GGA-PBEsol predicts that the (10-10) surface plane of La2Sr (P-3m1) (9.8 Å film) has a work function of 2.90 eV.

r2SCAN meta-GGA gives NiGe4 (P4/nbm) (remark: doubtful) a computed band gap of 0.00 eV.

HLE17 predicts that silicon at the carbon position (next to 3 Nb and 3 Ta) in C7Hf2Nb2Ta3 (R-3m) (4.76% Si) has a D(E) averaged from about 0.4 eV below to about 0.4 eV above E_F of 0.342 states/eV per atom.

r2SCAN+SOC predicts that a neutral zirconium monovacancy in Ga2ZnZr (P4/mmm) (32-atom cell) has a D(E) averaged from about 0.4 eV below to about 0.4 eV above E_F of 0.291 states/eV per atom.